Simulation summary

thermally driven atomic layer deposition of ruthenium on its own (0001) surface from consecutive Ru(cod)(CO)3, HI and H2 doses, doses: 10 Pa for 2 s then 100 Pa for 10 s then 100 Pa for 10 s, with 5 s purges, cod: 1,5-cyclooctadiene
functional: a mean-field microkinetic model on r2SCAN+rVV10//rev-vdW-DF2 (worse than guessing on published processes)
remark: this model missed its lab check; the model has no sink for the precursor's carbon, so any that stays limits growth; no growth of Ru; that may be false, as this functional puts deposition too far uphill
net number of Ru atoms deposited per unit area per cycle at 100 °C: 0.00 atoms/nm²